DFT results

Pca2₁ ZrO2 with 3.12% Be on cation sites, compensated by vacancies on 1.56% of O sites, +2% biaxial strain relative to the polar phase's (001) plane, lowest-energy orientation for this phase, one Zr31BeO63 SQS cell
functional: r²SCAN+rVV10
mean Be charge state from Bader partitioning, positive for electron loss: 1.76 e
mean Zr charge state from Bader partitioning, positive for electron loss: 2.69 e
mean O charge state from Bader partitioning, positive for electron loss: -1.35 e

(101)-oriented alpha-cristobalite SiO2 with 4.9 Q3 Si-OH surface sites per nm², band of the Hf-O stretch of OH bonded to Hf (mixed with the bend of OH bonded to Hf; the higher in wavenumber of 2 such; one mode per cell) at the reacting site before the step Hf-O-H* + ZrCl4 → Hf-O-ZrCl3* + HCl (earlier: HfCl4 binds at O-H and loses Cl as HCl, then H2O replaces the grafted group's Cl with OH, releasing HCl (three times)), cell area 1.6 nm²
functional: r²SCAN+rVV10
remark: less sure, as it couples to atoms that were held
band composition (share of the assigned motion): 51 %

Ge(100)-(2×1)-H phase with all dimers doubly occupied as H–Ge–Ge–H, band of the N-C stretch of CH2 bonded to C and N (mixed with the N-C stretch of CH3 bonded to N; the higher in wavenumber of 2 such; one mode per cell) at the reacting site after the step Ge-H* + Hf(NEtMe)4 → Ge-NEtMe* + HfH(NEtMe)3, cell area 1.3 nm²
functional: GGA-PBEsol
remark: the product may have lower forms
vibrational frequency in the harmonic approximation: 1181 cm⁻¹

NO(ads) on CO-precovered Rh(111) with a CO areal density of 9.9 × 10^14 cm⁻², surface cell area 1.01 nm²
functional: RPBE//rev-vdW-DF2
remark: the same calculation in rev-vdW-DF2 missed its lab check on clean surfaces
chemisorption or physisorption energy (negative if bound): -1.15 eV
change in adsorbate binding energy from the clean surface (positive = weakened, negative = strengthened): 0.86 eV

the gas-phase oxygen transfer Ir(CH2CHCH2)(CO)3 + N2O → IrO(CH2CHCH2)(CO)3 + N2
functional: ωB97M-V//ωB97X-D3(BJ)
Eckart transmission coefficient for the highest-energy transition state at 100 °C: 1.5
Eckart transmission coefficient for the highest-energy transition state at 200 °C: 1.3
Eckart transmission coefficient for the highest-energy transition state at 300 °C: 1.2
Eckart transmission coefficient for the highest-energy transition state at 400 °C: 1.1

N2H4 adsorbed on bare InP(110), coverage 0.68 per nm², intact
functional: RPBE-D3//r²SCAN+rVV10
remark: the same calculation in r2SCAN+rVV10 missed its lab check
E_slab+ads − E_slab − E_ads,free: -1.12 eV

V_Si near the interface of SiO2 on the 4H polytype of SiC, (11-20) face, 5.3 Å into the 4H-SiC from interface 1, at a site bonded to 4 C, Fermi level at the VBM of 4H-SiC, against Si
functional: HISS
remark: one site in one model; not checked against measurements
E_form(q = -1): 9.96 eV
E_form(q = -2): 12.81 eV
E_form(q = -3): 15.99 eV
E_form(q = -4): 19.76 eV

fluorinated α-Al2O3(0001), with 10.2 F per nm², reaction Al(SCH3)2* + F* + CH3SH(g) → Al(SCH3)3* + HF(g) at a top Al atom (originally bonded to 3 F and 3 O), in a rebuilt form of the surface, 1.37 nm² cell
functional: RPBE//r²SCAN+rVV10
remark: not checked against measurements; a state may be metastable; the surface has many rebuilt forms, and lower ones may exist
ligand-uptake reaction energy: 0.83 eV

TS1 for Si–O bond cleavage in Si(OH)3-OSiH3 (SiO2 cluster model) by aqueous OH⁻, 6 further explicit waters, etchant at 1 mol/L, associative path; at this point: Si-O forms and H transfer
functional: ωB97M-V/SMD//B3LYP-D4
Wiberg bond index of the Si–O bond to the leaving group: 0.65
intrinsic atomic orbital partial charge on the central silicon atom: 1.89 e
charge of the departing O atom in the intrinsic atomic orbital basis: -1.03 e
Si-O Wiberg bond order (forming bond): 0.23

N in-diffusion at Ru(10-15) (stepped surface), 1.0 N/nm², most stable surface site → most stable subsurface site within the top 2.15 Å
functional: BEEF-vdW + harmonic transition-state theory on rescaled rev-vdW-DF2 geometries and vibrations
remark: the same calculation in rev-vdW-DF2 missed its lab check
log₁₀(k/s⁻¹) at 200 °C: -4.2
log₁₀(k/s⁻¹) at 300 °C: -1.2
log₁₀(k/s⁻¹) at 400 °C: 0.9

SiH4 adsorbed on Ni/Si-terminated NiSi(111) precovered with 1.9 Me-amd per nm², 1.54 nm² cell, Me-amd: N,N'-dimethylacetamidinate
functional: r²SCAN+rVV10//rev-vdW-DF2
remark: the same calculation in rev-vdW-DF2 missed its lab check on clean surfaces; an adsorbed state may be short-lived; the search may have missed a lower arrangement of the layer
chemisorption or physisorption energy (negative if bound): -0.22 eV

anatase TiO2(101) after fluorination to 10.3 F nm⁻², reaction Ti* + 4 F* + 3 HCOOH(g) → Ti vacancy + TiF(HCOO)3(g) + 3 HF(g) at a top Ti atom (originally bonded to 4 O and 2 F), 1.16 nm² surface cell
functional: r²SCAN+rVV10
remark: this method missed its lab check on which materials etch
overall reaction energy per atom removed: 4.61 eV

amorphous Ga-Zn-O with Ga:Zn = 1:2, O atom (bonded to 1 Ga and 3 Zn; 3.55 Å from the defect) at interstitial H (charge +1; as a hydroxyl; nearest metals Ga at 2.4 Å, Zn at 2.5 Å, Zn at 2.6 Å, Zn at 2.8 Å and Ga at 2.9 Å)
functional: r²SCAN
remark: not checked against measurements; a learned potential made the glass; includes a lasting rearrangement of the glass; without the cell's charged background, about 0.2 eV higher per unit of positive charge; with the core hole its sign may differ
initial-state ΔBE(O 1s) vs. the O mean in the defect-free film: 0.18 eV
O 1s BE shift (initial state only, same atom, defective minus pristine): 0.17 eV

wurtzite AlN with 8.33% Sr and 8.33% Si on the cation sublattice, fully relaxed, one Al40Sr4Si4N48 SQS, uniform switching through the layered hexagonal (P6_3/mmc) structure
functional: r²SCAN+rVV10
remark: this method missed its lab check; real films switch at far lower fields
ideal coercive field from the steepest point of the switching energy profile, forward: 37.9 MV/cm
backward-switching intrinsic Ec, from the steepest gradient of the energy–polarization path: 38.5 MV/cm

adatom of Al on the Se face of free-standing Janus 2H-WSSe monolayer
functional: dielectric-dependent range-separated hybrid r²SCAN
remark: a charge is only barely stable; such values missed their lab check
(0/-1) defect level above the top of the valence band: 2.68 eV
(0/-1) defect level below the bottom of the conduction band: 0.08 eV
charge-state transition energy E(0/-1) on the absolute vacuum scale: -3.43 eV

clean (10-10) surface of GaN, Cl atom (bonded to Ga of the surface) of reacted HCl (split into Cl (on Ga) and H (on N)), surface concentration Γ = 1.01 nm⁻²
functional: r²SCAN on r²SCAN+rVV10 geometries
remark: other products may be lower
Bader effective charge of chlorine in the ground state: -0.63 e
Bader charge on Cl in the core-hole state, including the charge of the hole: 0.10 e
number of electrons gained by the adsorbate on core-hole formation from Bader analysis, which overestimates the charge transfer: 0.27